Computed values

the reactant complex of the gas-phase abstraction Ir(MeCp)(cod) + OH → Ir(cyclo[CH2CH2CHCHCH2CHCHCH])(MeCp) + H2O (doublet; cod: 1,5-cyclooctadiene) was studied in PBE0-D3(BJ)//ωB97X-D3(BJ) (remark: not checked against measurements), where its relative enthalpy at 298 K (vs. separated reactants) equals -62.8 kJ mol⁻¹.

the complex of SiH₃I with AlH₂I formed when SiH₂I₂ and AlH₃ exchange ligands in the gas phase (in the singlet electronic state) was studied in r2SCAN-D4//ωB97X-D3(BJ) (remark: not checked against measurements), where its relative enthalpy at 298 K (vs. separated reactants) equals -111.9 kJ mol⁻¹.